Computed values

crystal & case & theory & remark & result \\
\hline
glassy Ga$_{2}$O$_{3}$ & Ga atom (bonded to 4 O; 3.76 Å from the defect) at interstitial H (charge +1; as a hydroxyl; nearest metals Ga at 2.5 Å, Ga at 2.6 Å, Ga at 2.6 Å, Ga at 3.2 Å and Ga at 3.3 Å) & HSE06 on r2SCAN geometries & such values missed their lab check; a learned potential made the glass & quadrupole coupling C_Q of ⁷¹Ga -8.0 MHz \\
amorphous phase of InGaZnO$_{4}$ (3 K/ps quench) & Ga atom (bonded to 5 O; 3.67 Å from the defect) at an O vacancy holding one H (charge +1; as H on metal; the missing O was bonded to 2 Ga and 2 Zn; nearest metals Zn at 1.6 Å, Zn at 2.2 Å, Ga at 2.3 Å, Ga at 2.6 Å and Ga at 3.5 Å) & HSE06 on r2SCAN geometries & such values missed their lab check; a learned potential made the glass & quadrupole coupling C_Q of ⁷¹Ga 19.6 MHz \\
amorphous mixed oxide of indium, gallium and zinc in the atomic proportions 1:3:2 & Ga atom (with a share of the trapped electrons; neighbours O at 1.87, 1.89 and 1.95 Å; nearest metal Zn at 2.57 Å; 1.38 Å from the defect) at an O vacancy (charge 0; the missing O was bonded to 1 In, 1 Ga and 2 Zn; nearest metals Ga at 1.4 Å, Zn at 1.4 Å, In at 2.5 Å, Zn at 2.7 Å and Zn at 3.4 Å) & LAK on r2SCAN geometries & such values missed their lab check; a learned potential made the glass & quadrupole coupling C_Q of ⁷¹Ga -25.7 MHz; field-gradient asymmetry η 0.43 \\